[r2SCAN+D3(BJ)+SOC] Zr6CuSn (space group Pm-3): formation enthalpy = -0.2 eV/atom
[optB86b-vdW] Ba2 Nb1 O4 (space group I4/mmm): formation enthalpy = -3.0 eV/atom
[DFT-r2SCAN] I6 K2 Rb1 Sc1 (space group R3): formation enthalpy = -1.7 eV/atom
[DFT-r2SCAN] Li6 Sn1 Zr1 (space group Amm2): formation enthalpy = 0.0 eV/atom
[SG4] La1 Lu3 S4 Se1 Te1 (space group P1): formation enthalpy = -1.8 eV/atom
[DFT-r2SCAN] Ba2 Ca1 Si6 (space group R-3): formation enthalpy = -0.4 eV/atom
[DFT (LDA)] As1 Bi2 Y3 (space group P-3m1): formation enthalpy = -1.2 eV/atom
[MS-PBEl] N6 Nb1 Ta3 Ti2 (space group R3) (remark: doubtful: it includes the strain energy of another functional's geometry): formation enthalpy = -1.0 eV/atom
[DFT-PBEsol] H6 Lu1 Rh1 (space group R-3m): formation enthalpy = -0.4 eV/atom
[DFT-r2SCAN] TaTi2Ru3 (space group P4/mmm): formation enthalpy = -0.7 eV/atom
[DFT-PBEsol] Br2 I4 Mo1 Rb2 (space group I4/mmm): formation enthalpy = -1.1 eV/atom
[PET-MAD-S 1.6+D3(BJ) (machine-learned potential)] As6 Ga7 P1 (space group I-4m2): formation enthalpy = -0.4 eV/atom
[MACE-MPA-0 (machine-learned potential)] K2 Li2 O4 Pb1 (space group C2/m): formation enthalpy = -1.6 eV/atom
[r2SCAN+SOC] Al3 Au2 Sc2 Zn1 (space group P-4m2) (remark: doubtful: it includes the strain energy of another functional's geometry): formation enthalpy = -0.5 eV/atom
[WC] Ag1 Cu3 (space group P-6m2): formation enthalpy = 0.1 eV/atom
[optB86b-vdW] Ag1 Al6 Cu1 Ni4 (space group C2/m) (remark: doubtful: it includes the strain energy of another functional's geometry): formation enthalpy = -0.5 eV/atom
[DFT-r2SCAN] MgAl2O4 spinel (space group Fd-3m): formation enthalpy = -3.3 eV/atom [observed: formation enthalpy -2299.1 kJ/mol (spinel, 298.15 K, about 15% inversion)]
[DFT (LDA)] Li2 Na1 Rb1 Se2 (space group P4mm): formation enthalpy = -1.3 eV/atom
[mBEEF] Au4 La1 (space group I4/mmm): formation enthalpy = -0.7 eV/atom
[DFT-PBEsol] cobalt cyanamide (CoCN2) (space group R-3m): formation enthalpy = 0.2 eV/atom
[optB86b-vdW] Ni6 Rh3 Sc2 Y1 (space group C2/m) (remark: doubtful: it includes the strain energy of another functional's geometry): formation enthalpy = -0.4 eV/atom
[PET-MAD-S 1.6 (machine-learned potential)] Cd1 S3 Te1 Zn3 (space group Amm2): formation enthalpy = -0.8 eV/atom
[DFT (LDA)] ZrTiAu (space group I4mm): formation enthalpy = -0.4 eV/atom
[DFT-PBEsol] Ga3 Ir2 Pd1 (space group P4/mmm): formation enthalpy = -0.5 eV/atom
[DFT-r2SCAN] As4 Ba1 Mg2 Sr2 (space group C2/m): formation enthalpy = -1.2 eV/atom
[RPA@r2SCAN] O2 Sc2 Te1 (space group P-3m1) (remark: doubtful: it includes the strain energy of another functional's geometry): formation enthalpy = -2.9 eV/atom
[DFT-r2SCAN] Al3P2As (space group Pmm2): formation enthalpy = -0.7 eV/atom
[DFT (LDA)] Be1 Cd3 Se4 (space group P-43m) (remark: doubtful: it includes the strain energy of another functional's geometry): formation enthalpy = -0.6 eV/atom
[PET-MAD-S 1.6 (machine-learned potential)] Cu1 In3 Pd2 (space group P4/mmm): formation enthalpy = -0.3 eV/atom
[r2SCAN+D3(BJ)-ATM+SOC] Al1 As2 B3 P2 (space group P3m1): formation enthalpy = -0.1 eV/atom
[DFT-PBEsol] Cu2 La1 Ni1 (space group R-3m): formation enthalpy = -0.1 eV/atom
[SevenNet-0 (machine-learned potential)] Na4 Nb1 O12 Ta3 (space group Im-3m): formation enthalpy = -2.6 eV/atom